According to MS0, gold on the zinc site (Au_Zn) in orthorhombic ZnGeN₂ in #33 (1 out of 8) has a total magnetic moment per cell of 1 μB and a largest single-site spin moment (m_max) of 0.335 μB.
At the r2SCAN meta-GGA level, a neutral Sb vacancy (site 1 of 2) in Al8PAs5Sb2 in Cm (48-atom cell) shows a total magnetic moment per cell of 1 μB and a largest single-site spin moment (m_max) of 0.144 μB.
According to SCAN, phosphorus on the selenium site (P_Se) in antifluorite Na₂Se in #225 (1 out of 8) has a total magnetic moment per cell of 1 μB and a largest single-site spin moment (m_max) of 0.272 μB.
At the r2SCAN meta-GGA level, Ge substituting for Re in ReSTe in F-43m (1 in 16) (remark: doubtful: the moment doesn't fit the electron count, so bands are partly filled on this k-mesh) shows a total magnetic moment per cell of 1.75 μB and a largest single-site spin moment (m_max) of 0.440 μB.
At the DFT (PBEsol) level, cadmium on the aluminum site (Cd_Al) in ZnAl₂O₄ spinel in #227 (1 out of 16) shows a total magnetic moment per cell of 1 μB and a largest single-site spin moment (m_max) of 0.120 μB.
At the DFT-LDA level, Na substituting for Ni in O1-NiO2 in P-3m1 (1 in 9) shows a total magnetic moment per cell of 2.953 μB and a largest single-site spin moment (m_max) of 0.310 μB.
According to DFT (PBEsol), tin on the tantalum site (Sn_Ta) in orthorhombic LiTaO₃ in #63 (1 out of 6) has a total magnetic moment per cell of 1 μB and a largest single-site spin moment (m_max) of 0.499 μB.
At the TM level, a neutral Pb interstitial in PbVO3Cl in Pnma (48-atom cell) shows a total magnetic moment per cell of 2 μB and a largest single-site spin moment (m_max) of 0.851 μB.
According to HSE06 hybrid DFT, niobium on the molybdenum site (Nb_Mo) in Chevrel phase CeMo₆S₈ (1 out of 12) (remark: doubtful: the moment doesn't fit the electron count, so bands are partly filled on this k-mesh) has a total magnetic moment per cell of 1.5 μB and a largest single-site spin moment (m_max) of 0.975 μB.
According to r2SCAN meta-GGA, a neutral palladium-on-cobalt antisite (Pd_Co) (next to 11 Co and 1 Pd) in tetragonal Co₈Pd in #139 (27-atom supercell) (remark: doubtful) has a total magnetic moment per cell of 44.19 μB.
According to optB88-vdW, silver on the cadmium site (Ag_Cd) in orthorhombic CdSnGe₂O₇ in #74 (1 out of 4) has a total magnetic moment per cell of 1 μB and a largest single-site spin moment (m_max) of 0.394 μB.
According to r2SCAN meta-GGA, fluorine on the oxygen site (F_O) in tetragonal Mg₂ZrO₄ in #141 (1 out of 16) has a total magnetic moment per cell of 1 μB and a largest single-site spin moment (m_max) of 0.222 μB.
According to DFT (PBEsol), a neutral Ga vacancy (site 1 of 4) in Ga2Al2As3Sb in Cm (48-atom cell) (remark: doubtful: the moment doesn't fit the electron count, so bands are partly filled on this k-mesh) has a total magnetic moment per cell of 0.585 μB and a largest single-site spin moment (m_max) of 0.076 μB.
According to HSE03, barium on the gadolinium site (Ba_Gd) (site 2 of 3) in monoclinic Gd₃SbO₃ in #12 (8.33% Ba-doped) (remark: not the ground state; doubtful: the k-mesh, or the interpolation on it, may be too coarse) has a total magnetic moment per cell of 76 μB.
According to r2SCAN+rVV10, B2 CoFe in #221 has a total magnetic moment per cell of 77.01 μB and a largest single-site spin moment (m_max) of 3.096 μB. In the lab, it shows an ordered moment of 3 μB (CuZn type, for Fe, ordered state).
At the DFT (PBEsol) level, calcium on the yttrium site (Ca_Y) in tetragonal YGaAl₆N₈ in #111 (1 out of 4) shows a total magnetic moment per cell of 1 μB and a largest single-site spin moment (m_max) of 0.116 μB.
According to r2SCAN meta-GGA, a neutral In-on-As antisite (site 2 of 2) in In6P2As3Sb in P-4m2 (24-atom cell) (remark: doubtful: the moment doesn't fit the electron count, so bands are partly filled on this k-mesh) has a total magnetic moment per cell of 0.988 μB and a largest single-site spin moment (m_max) of 0.149 μB.
According to DFT (PBEsol), a neutral missing yttrium atom (V_Y) (next to 8 Co, 4 P and 4 Si) in tetragonal Y₂Co₄Si₃P in #99 (40-atom supercell) (remark: doubtful) has a total magnetic moment per cell of 0.980 μB and a largest single-site spin moment (m_max) of 0.129 μB.
At the TM level, a neutral missing strontium atom (V_Sr) in hexagonal Sr₂CoCuP₂ in #187 (24-atom supercell) (remark: doubtful) shows a total magnetic moment per cell of 5.797 μB.
According to DFT (PBEsol), a neutral tellurium-on-palladium antisite (Te_Pd) (site 1 of 5) in tetragonal CrPd₁₄Te in #123 (32-atom supercell) (remark: doubtful) has a total magnetic moment per cell of 5.443 μB.
According to TASK, phosphorus on the oxygen site (P_O) in monoclinic Sr₂Bi₂O₂S₃ in #12 (1 out of 6) has a total magnetic moment per cell of 1.002 μB and a largest single-site spin moment (m_max) of 0.387 μB.
According to WC, tin on the arsenic site (Sn_As) in chalcopyrite MgSiAs₂ (3.12% Sn-doped) has a total magnetic moment per cell of 1 μB and a largest single-site spin moment (m_max) of 0.419 μB.
At the r2SCAN+D3(BJ)-ATM level, a neutral missing nitrogen atom (V_N) (site 3 of 3) in rhombohedral Ga₆N₅P in #146 (24-atom supercell) shows a total magnetic moment per cell of 1 μB and a largest single-site spin moment (m_max) of 0.111 μB.
At the vdW-DF-cx level, a neutral Li interstitial in Li3SbNi2O6 in C2/m (36-atom cell) shows a total magnetic moment per cell of 11 μB and a largest single-site spin moment (m_max) of 1.485 μB.